formula & symmetry & system & theory & out-of-plane strain ε$_{⊥}$ for the (110) orientation [%] \\
\hline
zinc aluminum selenide (ZnAl$_{2}$Se$_{4}$) & No. 121 & under biaxial strain of +1% in the (110) plane & hybrid DFT (HSE06) & -0.338 \\
Ta$_{3}$Nb$_{4}$ & No. 139 & under biaxial strain of -1.5% in the (110) plane & DFT (r2SCAN) & 1.765 \\
Ta$_{2}$Co & No. 140 & under biaxial strain of -1% in the (110) plane & DFT (r2SCAN) & 1.118 \\
Mn$_{3}$FeAl$_{4}$ & No. 123 & under biaxial strain of +3% in the (110) plane & DFT (PBEsol) & -1.956 \\
YNi$_{2}$Si$_{2}$ & No. 139 & under biaxial strain of -1% in the (110) plane & DFT (r2SCAN) & 0.941 \\
beta-cristobalite SiO2 & I-42d & +4.5% biaxial strain in the (110) plane & hybrid DFT (HSE06) & -0.783 \\
BaCaMg & No. 107 & under biaxial strain of +2% in the (110) plane & DFT (r2SCAN) & -0.796 \\
MnRh$_{2}$Al$_{3}$ & No. 123 & under biaxial strain of +1% in the (110) plane & DFT (r2SCAN) & -0.624 \\
Si$_{7}$C & No. 115 & under biaxial strain of -2.4% in the (110) plane & DFT (r2SCAN) & 1.727 \\
BaIn$_{2}$Ga$_{2}$ & No. 139 & under biaxial strain of +1.2% in the (110) plane & DFT (r2SCAN) & -0.717 \\
C11b Cr$_{2}$Al & - & under biaxial strain of +1.6% in the (110) plane & DFT (r2SCAN) & -0.967 \\
K$_{2}$CdSnS$_{4}$ & No. 121 & under biaxial strain of +1.5% in the (110) plane & DFT (r2SCAN) & -0.984 \\
L10 manganese aluminum & - & under biaxial strain of -1.6% in the (110) plane & DFT (r2SCAN) & 1.228 \\
magnesium acetylide (MgC$_{2}$) & No. 136 & under biaxial strain of +0.8% in the (110) plane & DFT (r2SCAN) & -0.223 \\
PdNi$_{2}$Ga & No. 123 & under biaxial strain of +1.6% in the (110) plane & DFT (r2SCAN) & -1.168 \\
Fe5Al4Si & P4/mmm & +1.5% biaxial strain in the (110) plane & DFT (PBEsol) & -0.881 \\